Computed values

Within rev-vdW-DF2 with HSE06 band edges, the Sc(Al) defect in ordered In0.5Al0.5P (P-4m2) (chemical potentials referenced to the elemental phases) (remark: not checked against measurements) is found to have an E_form (E_F at midgap) of -0.35 eV and a most stable charge state with the Fermi level at midgap of 0.00 e.
Br on O's site in cubic SrTiO3 (Pm-3m) (with the pure elements as reservoirs) was studied in r2SCAN with HSE06 band edges (remark: not converged with the cell's size; not checked against measurements), where its E_form (E_F at midgap) equals 4.24 eV and its most stable charge state with the Fermi level at midgap equals 1 e.
The Li(i) defect in FeSi-type ruthenium monosilicide (chemical potentials referenced to the elemental phases) was studied in r2SCAN with HSE06 band edges (remark: an unsure finite-size correction; a lower state may be missing; not checked against measurements), where its E_form (E_F at midgap) equals 2.58 eV and its most stable charge state with the Fermi level at midgap equals 1 e.
Within r2SCAN with HSE06 band edges, interstitial Co in rhombohedral LaAlO3 (R-3c) (with the pure elements as reservoirs) (remark: a lower state may be missing; not checked against measurements) is found to have an E_form (E_F at midgap) of 4.19 eV and a most stable charge state with the Fermi level at midgap of 1 e.
Interstitial Pd in AlSb (F-43m) (with the pure elements as reservoirs) was studied in r2SCAN+rVV10 with HSE06 band edges (remark: a lower state may be missing; not checked against measurements), where its E_form (E_F at midgap) equals 0.23 eV and its most stable charge state with the Fermi level at midgap equals 0.00 e.
Within rev-vdW-DF2 with HSE06 band edges, the K(Te) defect in paratellurite (tellurium(IV) oxide) (chemical potentials referenced to the elemental phases) (remark: not checked against measurements) is found to have an E_form (E_F at midgap) of -0.48 eV and a most stable charge state with the Fermi level at midgap of -3 e.
Lead substituting for dysprosium in bixbyite dysprosia (8a site, 6-fold coordinated by O, average neighbour distance 2.28 Å, with elemental reservoirs) was studied in HSE06 (remark: the guest's 4f shell is frozen; not checked against measurements), where its E_form (E_F at midgap) equals 7.48 eV, its most stable charge state with the Fermi level at midgap equals -1 e, its charge-state +1 formation energy (E_F at the VB maximum) equals 4.80 eV and its charge-state -1 formation energy (E_F at the VB maximum) equals 10.21 eV.
Within HSE06, Cr on Bi's site in Aurivillius-phase SrBi2Ta2O9 (Cmc21) (with the pure elements as reservoirs) (remark: a hybrid suits this metal reservoir poorly; not checked against measurements) is found to have an E_form (E_F at midgap) of -1.52 eV, a most stable charge state with the Fermi level at midgap of 0.00 e, a charge-state +3 formation energy (E_F at the VB maximum) of -6.09 eV, a charge-state 0 formation energy (E_F at the VB maximum) of -1.52 eV and a charge-state -1 formation energy (E_F at the VB maximum) of 1.41 eV.
Within rev-vdW-DF2 with HSE06 band edges, In on La's site in hexagonal La2O3 (P-3m1) (with the pure elements as reservoirs) (remark: not checked against measurements) is found to have an E_form (E_F at midgap) of 5.55 eV and a most stable charge state with the Fermi level at midgap of 0.00 e.
The Te(Se) defect in ordered ZnSe0.25S0.75 (P-43m) (ordered alloy, chemical potentials referenced to the elemental phases) was studied in rev-vdW-DF2 with HSE06 band edges (remark: not checked against measurements), where its E_form (E_F at midgap) equals 0.95 eV and its most stable charge state with the Fermi level at midgap equals 0.00 e.
The Ge(As) defect in ordered AlSb0.5As0.5 (P-4m2) (ordered alloy, chemical potentials referenced to the elemental phases) was studied in rev-vdW-DF2 with HSE06 band edges (remark: not checked against measurements), where its E_form (E_F at midgap) equals 1.34 eV and its most stable charge state with the Fermi level at midgap equals -1 e.
Interstitial Co in Mg3CdTe4 (P-43m) (an ordered alloy, with the pure elements as reservoirs) was studied in r2SCAN+rVV10 with HSE06 band edges (remark: a lower state may be missing; not checked against measurements), where its E_form (E_F at midgap) equals 1.75 eV and its most stable charge state with the Fermi level at midgap equals 1 e.
The Se(Sb) defect in ordered AlSb0.75As0.25 (P-43m) (ordered alloy, chemical potentials referenced to the elemental phases) was studied in r2SCAN+rVV10 with HSE06 band edges (remark: not checked against measurements), where its E_form (E_F at midgap) equals -0.79 eV and its most stable charge state with the Fermi level at midgap equals 1 e.
Within r2SCAN with HSE06 band edges, a vanadium atom occupying a Si lattice site in silicon carbodiimide nitride (Aea2) (chemical potentials referenced to the elemental phases) (remark: not checked against measurements) is found to have an E_form (E_F at midgap) of 1.55 eV and a most stable charge state with the Fermi level at midgap of 0.00 e.
The Li(i) defect in ordered In0.75Al0.25As (P-43m) (ordered alloy, chemical potentials referenced to the elemental phases) was studied in rev-vdW-DF2 with HSE06 band edges (remark: a lower state may be missing; not checked against measurements), where its E_form (E_F at midgap) equals -0.90 eV and its most stable charge state with the Fermi level at midgap equals 1 e.
The Mn(Zr) defect in ordered Hf0.5Zr0.5O2 (P-1) (ordered alloy, chemical potentials referenced to the elemental phases) was studied in rev-vdW-DF2 with HSE06 band edges (remark: not checked against measurements), where its E_form (E_F at midgap) equals 6.39 eV and its most stable charge state with the Fermi level at midgap equals -1 e.